Calculated properties

[r2SCAN+rVV10] Sr2SnBi4 (space group P-4m2): ⟨q_Bader⟩(Sr) = 1.36 e, ⟨q_Bader⟩(Sn) = -0.04 e, ⟨q_Bader⟩(Bi) = -0.67 e
[r2SCAN meta-GGA] Sc4Au3Ge (space group R-3m): ⟨q_Bader⟩(Sc) = 1.61 e, ⟨q_Bader⟩(Au) = -1.58 e, ⟨q_Bader⟩(Ge) = -1.71 e
[r2SCAN meta-GGA] Ni8AlSi2 (space group Immm): ⟨q_Bader⟩(Ni) = -0.38 e, ⟨q_Bader⟩(Al) = 2.04 e, ⟨q_Bader⟩(Si) = 0.51 e
[r2SCAN meta-GGA] BaAg2BiF8 (space group Pmn2_1): ⟨q_Bader⟩(Ag) = 1.05 e, ⟨q_Bader⟩(Ba) = 1.73 e, ⟨q_Bader⟩(Bi) = 2.27 e, ⟨q_Bader⟩(F) = -0.76 e
[r2SCAN meta-GGA] UNTe (space group P4/nmm): ⟨q_Bader⟩(U) = 2.17 e, ⟨q_Bader⟩(N) = -1.45 e, ⟨q_Bader⟩(Te) = -0.72 e
[r2SCAN meta-GGA] Hf3Pt2Al4 (space group C2/m): ⟨q_Bader⟩(Hf) = 1.32 e, ⟨q_Bader⟩(Pt) = -3.38 e, ⟨q_Bader⟩(Al) = 0.70 e
[r2SCAN meta-GGA] Zr3Cr2Ga6 (space group Pmmn): ⟨q_Bader⟩(Zr) = 1.33 e, ⟨q_Bader⟩(Cr) = 0.32 e, ⟨q_Bader⟩(Ga) = -0.77 e
[r2SCAN meta-GGA] LaRhPdGa2 (space group P4/nmm): ⟨q_Bader⟩(La) = 1.61 e, ⟨q_Bader⟩(Rh) = -0.85 e, ⟨q_Bader⟩(Pd) = -1.10 e, ⟨q_Bader⟩(Ga) = 0.17 e
[r2SCAN meta-GGA] CaNiAl4 (space group Pmma): ⟨q_Bader⟩(Ca) = 1.29 e, ⟨q_Bader⟩(Ni) = -4.05 e, ⟨q_Bader⟩(Al) = 0.69 e
[r2SCAN+rVV10] Rb2AsHCl6 (space group Cm): ⟨q_Bader⟩(Rb) = 0.88 e, ⟨q_Bader⟩(As) = 1.37 e, ⟨q_Bader⟩(H) = 0.42 e, ⟨q_Bader⟩(Cl) = -0.59 e
[r2SCAN+rVV10] C5H10ErNO8 (space group P21): ⟨q_Bader⟩(N) = -1.18 e, ⟨q_Bader⟩(H) = 0.20 e, ⟨q_Bader⟩(Er) = 2.34 e, ⟨q_Bader⟩(C) = 1.42 e, ⟨q_Bader⟩(O) = -1.29 e
[r2SCAN meta-GGA] Ba2Pd2Ga3 (space group C2/m): ⟨q_Bader⟩(Ba) = 1.13 e, ⟨q_Bader⟩(Pd) = -0.91 e, ⟨q_Bader⟩(Ga) = -0.15 e
[r2SCAN+rVV10] Fr2PdS2 (space group Immm): ⟨q_Bader⟩(Fr) = 0.78 e, ⟨q_Bader⟩(Pd) = 0.22 e, ⟨q_Bader⟩(S) = -0.89 e
[r2SCAN meta-GGA] LaYCuSi3 (space group Fmmm): ⟨q_Bader⟩(La) = 1.43 e, ⟨q_Bader⟩(Y) = 1.66 e, ⟨q_Bader⟩(Cu) = -0.66 e, ⟨q_Bader⟩(Si) = -0.81 e
[r2SCAN meta-GGA] La6In2O (space group Fm-3m): ⟨q_Bader⟩(La) = 0.89 e, ⟨q_Bader⟩(In) = -1.82 e, ⟨q_Bader⟩(O) = -1.47 e
[r2SCAN meta-GGA] Rb2ZrMo3O12 (space group C2/c): ⟨q_Bader⟩(Rb) = 0.91 e, ⟨q_Bader⟩(Zr) = 2.76 e, ⟨q_Bader⟩(Mo) = 2.72 e, ⟨q_Bader⟩(O) = -1.06 e
[r2SCAN+rVV10] CsTcBr6 (space group C2/m): ⟨q_Bader⟩(Cs) = 0.86 e, ⟨q_Bader⟩(Tc) = 1.44 e, ⟨q_Bader⟩(Br) = -0.38 e
[r2SCAN meta-GGA] La2AgSi2 (space group P4/mbm): ⟨q_Bader⟩(La) = 1.39 e, ⟨q_Bader⟩(Ag) = -0.60 e, ⟨q_Bader⟩(Si) = -1.09 e
[r2SCAN+rVV10] CsGeClF2 (space group P21/m): ⟨q_Bader⟩(Cs) = 0.91 e, ⟨q_Bader⟩(Ge) = 1.35 e, ⟨q_Bader⟩(Cl) = -0.70 e, ⟨q_Bader⟩(F) = -0.78 e
[r2SCAN+rVV10] Cs2CoAt4 (space group P2_1/m): ⟨q_Bader⟩(Cs) = 0.81 e, ⟨q_Bader⟩(Co) = 0.67 e, ⟨q_Bader⟩(At) = -0.57 e
[r2SCAN+rVV10] C2H8N6O2 (space group Pna2_1): ⟨q_Bader⟩(C) = 1.99 e, ⟨q_Bader⟩(H) = 0.46 e, ⟨q_Bader⟩(O) = -1.29 e, ⟨q_Bader⟩(N) = -0.85 e
[r2SCAN meta-GGA] LaRuIrGe2 (space group I-4m2): ⟨q_Bader⟩(La) = 1.61 e, ⟨q_Bader⟩(Ru) = -0.48 e, ⟨q_Bader⟩(Ir) = -1.03 e, ⟨q_Bader⟩(Ge) = -0.05 e
[r2SCAN+U] Tl2U3TaO12 (space group P-1): ⟨q_Bader⟩(Tl) = 0.84 e, ⟨q_Bader⟩(U) = 3.02 e, ⟨q_Bader⟩(Ta) = 3.06 e, ⟨q_Bader⟩(O) = -1.15 e
[r2SCAN meta-GGA] V3Cr3Mn2 (space group Pmmm): ⟨q_Bader⟩(V) = 0.55 e, ⟨q_Bader⟩(Cr) = -0.13 e, ⟨q_Bader⟩(Mn) = -0.62 e
[r2SCAN meta-GGA] La2Ru2Ga2B (space group C2/m): ⟨q_Bader⟩(La) = 1.50 e, ⟨q_Bader⟩(Ru) = -1.01 e, ⟨q_Bader⟩(Ga) = -0.33 e, ⟨q_Bader⟩(B) = -0.33 e
[r2SCAN+rVV10] BaTi4Se8 (space group R-3m): ⟨q_Bader⟩(Ba) = 1.52 e, ⟨q_Bader⟩(Ti) = 1.68 e, ⟨q_Bader⟩(Se) = -1.03 e
[r2SCAN meta-GGA] Sr3Rh4Ge4 (space group I-43m): ⟨q_Bader⟩(Sr) = 1.37 e, ⟨q_Bader⟩(Rh) = -0.79 e, ⟨q_Bader⟩(Ge) = -0.24 e
[r2SCAN meta-GGA] Zr2FeAs (space group P2_1/m): ⟨q_Bader⟩(Zr) = 1.39 e, ⟨q_Bader⟩(Fe) = -1.20 e, ⟨q_Bader⟩(As) = -1.58 e
[r2SCAN meta-GGA] Sr2AgAu4Si3 (space group P-4m2): ⟨q_Bader⟩(Sr) = 1.45 e, ⟨q_Bader⟩(Ag) = -0.04 e, ⟨q_Bader⟩(Au) = -0.97 e, ⟨q_Bader⟩(Si) = 0.34 e
[r2SCAN meta-GGA] Ca5CrN5 (space group Pbcm): ⟨q_Bader⟩(Ca) = 1.42 e, ⟨q_Bader⟩(Cr) = 1.67 e, ⟨q_Bader⟩(N) = -1.76 e
[r2SCAN meta-GGA] V2Ru3Rh3 (space group Pmmm): ⟨q_Bader⟩(V) = 1.24 e, ⟨q_Bader⟩(Ru) = -0.30 e, ⟨q_Bader⟩(Rh) = -0.53 e
[r2SCAN meta-GGA] Ni6Zn5Ga (space group P2/m): ⟨q_Bader⟩(Ni) = -0.25 e, ⟨q_Bader⟩(Zn) = 0.24 e, ⟨q_Bader⟩(Ga) = 0.30 e